Task: estimate the r²SCAN result for FeBe in P4/mmm, No. 123.
Answer: mass per unit volume 5.62 g/cm^3, E_compound − E_competing phases 78 meV per atom, cohesive energy E_c 4.33 eV/atom and density of states at the Fermi level 0.40 per eV per atom